Simulation summary

When stannite ZnCu$_2$GeTe$_4$ is calculated with r2SCAN+rVV10, the bulk over shear modulus is 2.16, the longitudinal sound speed is 3.92 km/s, the transverse sound speed is 2.09 km/s, the mean sound speed is 2.34 km/s, the Debye temperature is 233 K and the minimum lattice thermal conductivity is 0.50 W/(m K).
When Ir$_4$Ba$_3$Ge$_{16}$ (I4/mmm, No. 139) is calculated with r2SCAN meta-GGA (remark: metallic, and in good metals electrons carry most of the heat), the bulk over shear modulus is 3.08, the longitudinal sound speed is 4.05 km/s, the transverse sound speed is 1.93 km/s, the mean sound speed is 2.17 km/s, the Debye temperature is 234 K and the minimum lattice thermal conductivity is 0.58 W/(m K).
When ordered Hf$_{0.75}$Zr$_{0.25}$O$_2$ (I$\bar{4}$2m, No. 121) is calculated with r2SCAN meta-GGA, the bulk over shear modulus is 3.12, the longitudinal sound speed is 5.47 km/s, the transverse sound speed is 2.59 km/s, the mean sound speed is 2.92 km/s, the Debye temperature is 389 K and the minimum lattice thermal conductivity is 1.2 W/(m K).
When La$_7$SiBi$_2$N$_2$ (I4/mmm, No. 139) is calculated with r2SCAN+rVV10 (remark: metallic, and in good metals electrons carry most of the heat), the bulk over shear modulus is 1.92, the longitudinal sound speed is 3.92 km/s, the transverse sound speed is 2.17 km/s, the mean sound speed is 2.42 km/s, the Debye temperature is 238 K and the minimum lattice thermal conductivity is 0.50 W/(m K).
We ran r2SCAN meta-GGA on PdLaGe (P$\bar{6}$m2, No. 187) and found that its bulk over shear modulus is 3.76, its longitudinal sound speed is 3.82 km/s, its transverse sound speed is 1.69 km/s, its mean sound speed is 1.91 km/s, its Debye temperature is 201 K and its minimum lattice thermal conductivity is 0.50 W/(m K).
We ran r2SCAN meta-GGA on Sn$_2$PdBaSi (I4mm, No. 107) (remark: metallic, and in good metals electrons carry most of the heat) and found that its bulk over shear modulus is 1.90, its longitudinal sound speed is 4.13 km/s, its transverse sound speed is 2.30 km/s, its mean sound speed is 2.56 km/s, its Debye temperature is 262 K and its minimum lattice thermal conductivity is 0.57 W/(m K).
When GaCoLa$_2$C (P4/mmm, No. 123) is calculated with r2SCAN meta-GGA (remark: metallic, and in good metals electrons carry most of the heat), the bulk over shear modulus is 1.88, the longitudinal sound speed is 4.67 km/s, the transverse sound speed is 2.60 km/s, the mean sound speed is 2.90 km/s, the Debye temperature is 311 K and the minimum lattice thermal conductivity is 0.71 W/(m K).
We ran r2SCAN meta-GGA on Sc4Ni2RhIn (R-3m) (remark: metallic, and in good metals electrons carry most of the heat) and found that its bulk over shear modulus is 2.43, its longitudinal sound speed is 5.22 km/s, its transverse sound speed is 2.69 km/s, its mean sound speed is 3.01 km/s, its Debye temperature is 344 K and its minimum lattice thermal conductivity is 0.87 W/(m K).
We ran r2SCAN meta-GGA on RhSc$_6$O$_{12}$ (R$\bar{3}$, No. 148) and found that its bulk over shear modulus is 2.55, its longitudinal sound speed is 7.76 km/s, its transverse sound speed is 3.94 km/s, its mean sound speed is 4.41 km/s, its Debye temperature is 587 K and its minimum lattice thermal conductivity is 1.7 W/(m K).
When Mn$_2$Ba$_3$O$_8$ (R$\bar{3}$m, No. 166) is calculated with r2SCAN+U, the bulk over shear modulus is 2.26, the longitudinal sound speed is 4.85 km/s, the transverse sound speed is 2.56 km/s, the mean sound speed is 2.86 km/s, the Debye temperature is 341 K and the minimum lattice thermal conductivity is 0.89 W/(m K).
When CuMn$_2$CrN (P$\bar{4}$m2, No. 115) is calculated with r2SCAN meta-GGA (remark: metallic, and in good metals electrons carry most of the heat), the bulk over shear modulus is 1.57, the longitudinal sound speed is 6.04 km/s, the transverse sound speed is 3.55 km/s, the mean sound speed is 3.93 km/s, the Debye temperature is 510 K and the minimum lattice thermal conductivity is 1.4 W/(m K).
We ran r2SCAN+U on Ni$_5$VO$_{10}$B$_2$ (Pmc2$_1$, No. 26) (remark: metallic, and in good metals electrons carry most of the heat) and found that its bulk over shear modulus is 2.35, its longitudinal sound speed is 7.55 km/s, its transverse sound speed is 3.93 km/s, its mean sound speed is 4.40 km/s, its Debye temperature is 623 K and its minimum lattice thermal conductivity is 1.9 W/(m K).
We ran r2SCAN meta-GGA on DySCl (P2$_1$/c, No. 14) and found that its bulk over shear modulus is 2.24, its longitudinal sound speed is 4.30 km/s, its transverse sound speed is 2.27 km/s, its mean sound speed is 2.54 km/s, its Debye temperature is 260 K and its minimum lattice thermal conductivity is 0.58 W/(m K).
We ran r2SCAN+rVV10 on La4SnAs2S (P2/m) (remark: metallic, and in good metals electrons carry most of the heat) and found that its bulk over shear modulus is 1.76, its longitudinal sound speed is 4.42 km/s, its transverse sound speed is 2.51 km/s, its mean sound speed is 2.79 km/s, its Debye temperature is 268 K and its minimum lattice thermal conductivity is 0.55 W/(m K).
We ran r2SCAN meta-GGA on Fe$_2$Zr$_2$Ge$_2$C (C2/m, No. 12) (remark: metallic, and in good metals electrons carry most of the heat) and found that its bulk over shear modulus is 1.77, its longitudinal sound speed is 6.12 km/s, its transverse sound speed is 3.48 km/s, its mean sound speed is 3.87 km/s, its Debye temperature is 469 K and its minimum lattice thermal conductivity is 1.2 W/(m K).
When double perovskite UMgBa$_2$O$_6$ is calculated with r2SCAN meta-GGA, the bulk over shear modulus is 1.86, the longitudinal sound speed is 5.29 km/s, the transverse sound speed is 2.96 km/s, the mean sound speed is 3.29 km/s, the Debye temperature is 400 K and the minimum lattice thermal conductivity is 1.0 W/(m K).